Simulation summary

Formula, Symmetry, System, Method, Remark, Result
Ru2CoCu2Al5, P4mm, -, GGA-PBEsol, -, density of states within about 0.4 eV of the Fermi energy 0.431 states/eV per atom; spin polarisation in the vicinity of the Fermi level 0.46 %; largest local magnetic moment (spin contribution) 0.227 Bohr magnetons
WMo2Si6 (010), Fmmm, film 7.8 angstroms in thickness, SG4, doubtful: it includes the strain energy of another functional's geometry, surface formation energy 2.79 J/m^2
K2MnH6, Fm-3m, -, r²SCAN+rVV10, -, volume 14.6 A^3/atom
VCr2Mn, F-43m, "neutral Cr vacancy (next to 4 Cr and 4 V), 32-atom cell", GGA-PBEsol, -, density of states within about 0.4 eV of the Fermi energy 0.730 states/eV per atom; net spin magnetic moment per cell 0.000 Bohr magnetons; largest local magnetic moment (spin contribution) 0.000 Bohr magnetons
BeZn4S5 (100), I-4m2, film 5.6 angstroms in thickness, HSE, -, calculated smallest direct gap 3.683 eV
HfZrSn, P4/nmm, -, r²SCAN, -, ΔH_f -0.46 eV/atom
Sr2Au4InSi3, P-4m2, -, GGA-PBEsol, -, ΔH_f -0.54 eV/atom
SnS2, -, "oxygen at the sulfur position (OS) in a sheet, 1 out of 24", r²SCAN, -, substitution energy E_sub -1.49 eV